DFT results

We ran PET-OMAD-S (machine-learned potential) on monoclinic SnGePb₄ (Cm, No. 8) (remark: without LO-TO splitting) and found that its maximum zone-center phonon frequency (no LO-TO splitting) is 189 cm⁻¹.
When cubic trichromium silicide (Fm3̄m, No. 225) is calculated with DFT-LDA (remark: without LO-TO splitting), the maximum zone-center phonon frequency (no LO-TO splitting) is 400 cm⁻¹.
When tetragonal Ir₂Nb₅Ti (P4̄m2, No. 115) is calculated with SevenNet-l3i5 (machine-learned potential) (remark: without LO-TO splitting), the maximum zone-center phonon frequency (no LO-TO splitting) is 293 cm⁻¹.
When rhombohedral InSc₂O (R3̄m, No. 166) is calculated with MACE-MPA-0 (machine-learned potential) (remark: without LO-TO splitting), the maximum zone-center phonon frequency (no LO-TO splitting) is 318 cm⁻¹.
We ran MACE-MPA-0 (machine-learned potential) on HfAuZn4 (P6/mmm) (remark: without LO-TO splitting) and found that its maximum zone-center phonon frequency (no LO-TO splitting) is 205 cm⁻¹.
We ran rVV10 on rhombohedral NbS₂H (R3m, No. 160) (remark: without LO-TO splitting) and found that its maximum zone-center phonon frequency (no LO-TO splitting) is 1355 cm⁻¹.
When tetragonal AlPdNi₂ (P4/mmm, No. 123) is calculated with DFT (PBEsol) (remark: without LO-TO splitting), the maximum zone-center phonon frequency (no LO-TO splitting) is 310 cm⁻¹.
When monoclinic ZrPt₂TeSe₅ (Cm, No. 8) is calculated with DFT (PBEsol) (remark: without LO-TO splitting), the maximum zone-center phonon frequency (no LO-TO splitting) is 266 cm⁻¹.